Simulation summary

crystal & symmetry & case & theory & rigid decohesion energy at an opening of 2.2 Å [J/m^2] & ideal work of separation (rigid, fully separated) [J/m^2] \\
\hline
Ru & P63/mmc & cleavage through a sheet of Hf on Ru sites in the (0001) plane, 3.95 Hf per nm² or 1 per 4 primitive cells of the plane, neutral cell, cut between atomic planes 2.13 Å apart & DFT (r2SCAN) & 5.082 & 5.594 \\